Simulation summary

[PBEsol+DMFT] AlTi2LaC [P4/mmm]: largest persistent d-electron local moment in the paramagnet = 0.306 μ_B, largest instantaneous d-shell magnetic moment = 1.607 μ_B, mass enhancement factor = 1.327
[PBEsol+DMFT] Au4MnZr [C2/m]: largest persistent d-electron local moment in the paramagnet = 3.946 μ_B, largest instantaneous d-shell magnetic moment = 4.026 μ_B
[PBEsol+DMFT] Y2Co3Ge [R-3m]: largest persistent d-electron local moment in the paramagnet = 0.249 μ_B, largest instantaneous d-shell magnetic moment = 1.446 μ_B, mass enhancement factor = 1.407
[PBEsol+DMFT] Au4RhMg2 [I4/mmm]: largest persistent d-electron local moment in the paramagnet = 0.057 μ_B, largest instantaneous d-shell magnetic moment = 1.058 μ_B, mass enhancement factor = 1.055
[PBEsol+DMFT] RhRuBa2Ge2 [P-4m2], +1% [100] uniaxial strain, lateral dimensions fixed: largest persistent d-electron local moment in the paramagnet = 0.079 μ_B, largest instantaneous d-shell magnetic moment = 1.431 μ_B, mass enhancement factor = 1.042
[PBEsol+DMFT] TiAuAgCs2S4 [C222], P = 1.5 GPa: largest persistent d-electron local moment in the paramagnet = 0.008 μ_B, largest instantaneous d-shell magnetic moment = 1.500 μ_B
[PBEsol+DMFT] AlMo2TiC2 [P6_3/mmc]: largest persistent d-electron local moment in the paramagnet = 0.112 μ_B, largest instantaneous d-shell magnetic moment = 1.742 μ_B, mass enhancement factor = 1.117
[PBEsol+DMFT] molybdenum hemicarbide (Mo2C) [P-3m1]: largest persistent d-electron local moment in the paramagnet = 0.068 μ_B, largest instantaneous d-shell magnetic moment = 1.749 μ_B, mass enhancement factor = 1.104
[PBEsol+DMFT] cobalt monoboride (CoB) [P6_3/mmc], constrained to the IrB lattice: largest persistent d-electron local moment in the paramagnet = 0.192 μ_B, largest instantaneous d-shell magnetic moment = 1.500 μ_B, mass enhancement factor = 1.440
[PBEsol+DMFT] L21 GaMnCo2, biaxial ε_∥ = +1%, (111) plane: largest persistent d-electron local moment in the paramagnet = 3.326 μ_B, largest instantaneous d-shell magnetic moment = 3.532 μ_B
[PBEsol+DMFT] CdAuNiSr [R3m], biaxial ε_∥ = +1.5%, (11-20) plane: largest persistent d-electron local moment in the paramagnet = 0.104 μ_B, largest instantaneous d-shell magnetic moment = 0.894 μ_B, mass enhancement factor = 1.273
[PBEsol+DMFT] ruthenium diselenide (RuSe2) [C2/m], under +2.4% shear between [001] and [010]: largest persistent d-electron local moment in the paramagnet = 0.036 μ_B, largest instantaneous d-shell magnetic moment = 1.496 μ_B